ZrSn₄S₁₀, Cl_{S} center (site 2 of 5) in a sheet, on 1 of 20 sublattice sites
functional: TM
remark: doubtful
workfunction: 5.41 eV

MgCu₅ in C2/m, (100) facet, 15.5 Å thick film
functional: DFT-PBEsol
workfunction: 4.49 eV

CuGaGe in F-43m, Cd substituting for Ga, 1 in 8
functional: r2SCAN+rVV10
D(E) averaged from about 0.4 eV below to about 0.4 eV above EF: 0.319 states/eV per atom

K2VBr6 in C2/m
functional: WC
calculated energy band gap: 0.00 eV

Sr₂PtNi₃Ge₄ in P4̄m2
functional: DFT-r2SCAN
cell parameter a: 4.209 Å
cell parameter along the c axis: 10.03 Å

Fe₂TlSe₂ in I4/mmm, Zn_{Fe} center, on 1 of 10 sublattice sites
functional: DFT-r2SCAN
remark: doubtful: the cells may differ in a second way, such as a distortion that only some of them made, so their differences needn't come from the stated change
cell parameter a: 3.870 Å
cell parameter along the c axis: 14.73 Å
average distance from the impurity site to the 8 nearest atoms: 2.718 Å
relative change in volume per atom: 1.853 %

B1 NbC
functional: mBEEF
D(E) averaged from about 0.4 eV below to about 0.4 eV above EF: 0.358 states/eV per atom

Mn₃ZnF₈ in C222
functional: DFT-r2SCAN
remark: not the ground state
largest on-site spin moment: 4.455 Bohr magnetons

Ba₄PoI₄ in C2/m, (001) facet, 10.4 Å thick film
functional: DFT-r2SCAN
D(E) averaged from about 0.2 eV below to about 0.2 eV above EF: 0.435 states/eV per atom

NaYTl₂Cl₆ in R3̄, (112̄0) facet, 11.3 Å thick film
functional: DFT-HSE06
E_vac − E_VBM: 7.54 eV

Au, Nb_{Au} center, on 1 of 27 sublattice sites
functional: v2-sregTM
D(E) averaged from about 0.4 eV below to about 0.4 eV above EF: 0.481 states/eV per atom

Sr₂Pt₄Zn₃In in P4̄m2, Sn_{In} center, on 1 of 4 sublattice sites
functional: HSEsol
D(E) averaged from about 0.4 eV below to about 0.4 eV above EF: 0.294 states/eV per atom